Calculated properties

| Compound | Space group | Case | Theory | Remark | Result |
|---|---|---|---|---|---|
| ilmenite MgTiO$_3$ | - | (11$\bar{2}$0) plane strained biaxially by +3%, remaining dimensions unchanged | PET-OMat-S+D3(BJ) (machine-learned potential) | - | energy relative to the unstrained cell 20.25 meV/atom; mean in-plane stress, positive in tension 9.796 GPa |
| chloromagnesite (MgCl$_2$) | - | +5.4% [1$\bar{1}$00]/[11$\bar{2}$0] shear strain | r²SCAN+D3(BJ) | - | energy relative to the unstrained cell 5.842 meV/atom; shear stress 1.568 GPa |
| MgScIrPt | F-43m | - | DFT (PBEsol) | - | lowest optical phonon at the zone centre (negative if imaginary) 123.0 cm⁻¹; electron-phonon coupling constant λ 0.080; electrons' mean free path at 300 K 35.00 nm |
| cubic Li$_3$VSe$_4$ | P$\bar{4}$3m, cubic | - | PET-OMat-S (machine-learned potential) | - | shear modulus (Hill average) 4.22 GPa; Young's modulus (Hill average) 11.04 GPa; elastic constant C11 24.04 GPa; elastic constant C12 2.39 GPa; elastic constant C44 1.97 GPa; Poisson's ratio (Hill average) 0.308 |
| monoclinic Zr$_5$Mo | C2/m, monoclinic | - | DFT (r2SCAN) | - | lattice constant a 11.10 Å; lattice constant b 3.413 Å; lattice constant c 7.365 Å; density 6.999 g/cm³; mean distance to the nearest neighbour 2.884 Å; β of the conventional cell 110.1 ° |
| monoclinic PtSBr$_2$ | P2$_1$/m, monoclinic | under biaxial strain of -2% in the (100) plane | rVV10 | - | lowest optical phonon at the zone centre (negative if imaginary) 36.29 cm⁻¹ |
| cubic antiperovskite Ca3GeO | Pm-3m | at 2 GPa | BLYP | doubtful | lowest optical phonon at the zone centre (negative if imaginary) 90.96 cm⁻¹ |
| tetragonal Ag$_2$CdSe$_4$ | I4$_1$/a, tetragonal | - | LAK | - | density of states within about 0.4 eV of the Fermi level 0.300 states/eV per atom |